First-principles data

| Formula | Symmetry | Method | net spin moment [Bohr magnetons per atom] |
|---|---|---|---|
| Ba3Zn2Al2 | Pbcm, No. 57 | DFT (r2SCAN) | 0.0 |
| Sr4Ce3PuN8 | R-3m, No. 166 | DFT (r2SCAN) | 0.2 |
| VPt3Zn2 | P4/mmm | DFT (r2SCAN) | 0.0 |
| Cu2PuCl8 | P-1 | r2SCAN+rVV10 | 0.2 |
| TaNiRuPt | Pmmm | DFT (r2SCAN) | 0.2 |
| Rb2HgZn3F12 | P21/m, No. 11 | DFT (r2SCAN) | 0.1 |
| Mn4AuAlC2 | P-6m2, No. 187 | DFT (r2SCAN) | 0.0 |
| LiCeTeSe | R3m, No. 160 | r2SCAN+rVV10 | 0.0 |
| Rb3Sc3USe8 | R-3m | r2SCAN+rVV10 | 0.1 |
| Ti4Cr2C3P3 | C2/c, No. 15 | DFT (r2SCAN) | 0.0 |
| CsGaPu2Cl8 | P2/m, No. 10 | r2SCAN+rVV10 | 0.8 |
| Ti4FeCu | P4/mmm | DFT (r2SCAN) | 0.0 |
| Fe6GaSi | P4/mmm, No. 123 | DFT (r2SCAN) | 1.8 |
| CaGd4O7 | P-1, No. 2 | DFT (r2SCAN) | 0.3 |
| CaCo(PO4)2 | C2/m, No. 12 | r2SCAN+U | 0.2 |
| NaBeVS3 | Cmcm | DFT (r2SCAN) | 0.0 |